r2SCAN meta-GGA gives hexagonal Sc2CS in P6_3/mmc, hexagonal a L* (CIELAB colour) of 69, a colour parameter a* of -3, a CIELAB b* (+ yellow, − blue) of 3 and a chroma C* of 4.

r2SCAN meta-GGA predicts that MgZrPdCu in F-43m has a L* (CIELAB colour) of 72, a colour parameter a* of 1, a CIELAB b* (+ yellow, − blue) of 3 and a chroma C* of 3.

r2SCAN meta-GGA gives cubic silver copper vanadium oxide (AgCu3V4O12) in Im-3, cubic a L* (CIELAB colour) of 62, a colour parameter a* of 2, a CIELAB b* (+ yellow, − blue) of 4 and a chroma C* of 4.

r2SCAN meta-GGA gives orthorhombic ScNiRhIr intermetallic in Pmmm, orthorhombic a L* (CIELAB colour) of 81, a colour parameter a* of -2, a CIELAB b* (+ yellow, − blue) of 0.00 and a chroma C* of 2.

r2SCAN meta-GGA predicts that triclinic In2Ga3Sn2 intermetallic in P-1, triclinic has a L* (CIELAB colour) of 91, a colour parameter a* of 1, a CIELAB b* (+ yellow, − blue) of 0.00 and a chroma C* of 1.

r2SCAN meta-GGA gives YPd8In2 in C2/m a L* (CIELAB colour) of 79, a colour parameter a* of 1, a CIELAB b* (+ yellow, − blue) of 4 and a chroma C* of 4.

r2SCAN meta-GGA predicts that Y6AgGa2 in Immm has a L* (CIELAB colour) of 77, a colour parameter a* of -1, a CIELAB b* (+ yellow, − blue) of 4 and a chroma C* of 4.

r2SCAN meta-GGA gives ZrTiAuIn in P4mm a L* (CIELAB colour) of 75, a colour parameter a* of -1, a CIELAB b* (+ yellow, − blue) of 5 and a chroma C* of 5.

r2SCAN meta-GGA gives monoclinic lanthanum gold carbide (La3AuC) in P2_1/m, monoclinic a L* (CIELAB colour) of 75, a colour parameter a* of -5, a CIELAB b* (+ yellow, − blue) of 3 and a chroma C* of 6.

r2SCAN meta-GGA predicts that hexagonal Sc3NiPd2Sn3 intermetallic in P-62m, hexagonal has a L* (CIELAB colour) of 76, a colour parameter a* of -2, a CIELAB b* (+ yellow, − blue) of 1 and a chroma C* of 3.

r2SCAN meta-GGA gives tetragonal La2AgZn3Ga4 intermetallic in P-4m2, tetragonal a L* (CIELAB colour) of 80, a colour parameter a* of 0.00, a CIELAB b* (+ yellow, − blue) of 1 and a chroma C* of 1.

r2SCAN meta-GGA gives tetragonal niobium nickel arsenide (NbNi9As2) in P4/mmm, tetragonal a L* (CIELAB colour) of 81, a colour parameter a* of 1, a CIELAB b* (+ yellow, − blue) of 2 and a chroma C* of 2.

r2SCAN meta-GGA gives tetragonal TiPd14Ag intermetallic in P4/mmm, tetragonal a L* (CIELAB colour) of 87, a colour parameter a* of -1, a CIELAB b* (+ yellow, − blue) of 4 and a chroma C* of 4.

r2SCAN meta-GGA predicts that Mg2Pd7Sb2 in Imm2 has a L* (CIELAB colour) of 80, a colour parameter a* of 0.00, a CIELAB b* (+ yellow, − blue) of 8 and a chroma C* of 8.

r2SCAN meta-GGA gives tetragonal Pd2AuGa intermetallic in P4/mmm, tetragonal a L* (CIELAB colour) of 84, a colour parameter a* of -1, a CIELAB b* (+ yellow, − blue) of 6 and a chroma C* of 6.

r2SCAN meta-GGA gives rhombohedral Ni in R-3m, rhombohedral a L* (CIELAB colour) of 87, a colour parameter a* of 0.00, a CIELAB b* (+ yellow, − blue) of 1 and a chroma C* of 1.

r2SCAN meta-GGA gives tetragonal VMnRu intermetallic in I4mm, tetragonal a L* (CIELAB colour) of 82, a colour parameter a* of 1, a CIELAB b* (+ yellow, − blue) of -2 and a chroma C* of 2.

r2SCAN meta-GGA predicts that orthorhombic BaPd2Zn2 intermetallic in Fddd, orthorhombic has a L* (CIELAB colour) of 78, a colour parameter a* of 1, a CIELAB b* (+ yellow, − blue) of 9 and a chroma C* of 9.

r2SCAN meta-GGA gives tetragonal Mn4Co3Ni intermetallic in P4/mmm, tetragonal a L* (CIELAB colour) of 74, a colour parameter a* of 1, a CIELAB b* (+ yellow, − blue) of -5 and a chroma C* of 5.

r2SCAN meta-GGA predicts that tetragonal La2Pt3AuAl4 intermetallic in P-4m2, tetragonal has a L* (CIELAB colour) of 79, a colour parameter a* of 4, a CIELAB b* (+ yellow, − blue) of 4 and a chroma C* of 5.

r2SCAN meta-GGA gives Sr2PdSn in Amm2 a L* (CIELAB colour) of 74, a colour parameter a* of 4, a CIELAB b* (+ yellow, − blue) of -2 and a chroma C* of 5.

r2SCAN meta-GGA gives tetragonal Ba3CaAg4 intermetallic in P4/mmm, tetragonal a L* (CIELAB colour) of 70, a colour parameter a* of -4, a CIELAB b* (+ yellow, − blue) of -8 and a chroma C* of 9.

r2SCAN meta-GGA predicts that tetragonal magnesium silicide (Mg3Si2) in P4_32_12, tetragonal has a L* (CIELAB colour) of 84, a colour parameter a* of -1, a CIELAB b* (+ yellow, − blue) of -1 and a chroma C* of 2.

r2SCAN meta-GGA predicts that cubic CaNi4Cu intermetallic in F-43m, cubic has a L* (CIELAB colour) of 82, a colour parameter a* of -2, a CIELAB b* (+ yellow, − blue) of 0.00 and a chroma C* of 2.

r2SCAN meta-GGA predicts that orthorhombic zirconium rhodium phosphide (Zr3Rh4P4) in Immm, orthorhombic has a L* (CIELAB colour) of 76, a colour parameter a* of 1, a CIELAB b* (+ yellow, − blue) of 1 and a chroma C* of 1.

r2SCAN meta-GGA gives orthorhombic Sr2PdAg3 intermetallic in Pmm2, orthorhombic a L* (CIELAB colour) of 80, a colour parameter a* of -1, a CIELAB b* (+ yellow, − blue) of 8 and a chroma C* of 8.

r2SCAN meta-GGA predicts that rhombohedral SrAu4Zn2Al intermetallic in R-3m, rhombohedral has a L* (CIELAB colour) of 85, a colour parameter a* of 3, a CIELAB b* (+ yellow, − blue) of -2 and a chroma C* of 4.

r2SCAN meta-GGA predicts that Mg2TaIr3 in Cmmm has a L* (CIELAB colour) of 75, a colour parameter a* of 3, a CIELAB b* (+ yellow, − blue) of 2 and a chroma C* of 3.

r2SCAN meta-GGA predicts that tetragonal lanthanum manganese nitride (La3Mn2N6) in I4/mmm, tetragonal has a L* (CIELAB colour) of 64, a colour parameter a* of -1, a CIELAB b* (+ yellow, − blue) of 0.00 and a chroma C* of 1.

r2SCAN+rVV10 gives rhombohedral palladium gold telluride (Pd3AuTe6) in R3, rhombohedral a L* (CIELAB colour) of 84, a colour parameter a* of -3, a CIELAB b* (+ yellow, − blue) of 1 and a chroma C* of 3.

r2SCAN meta-GGA gives tetragonal PdSb2O4 in P4/ncc, tetragonal a L* (CIELAB colour) of 53, a colour parameter a* of 0.00, a CIELAB b* (+ yellow, − blue) of 1 and a chroma C* of 1.

r2SCAN meta-GGA gives tetragonal terbium rhodium silicide (TbRh2Si2) in I4/mmm, tetragonal a L* (CIELAB colour) of 79, a colour parameter a* of -5, a CIELAB b* (+ yellow, − blue) of 13 and a chroma C* of 14.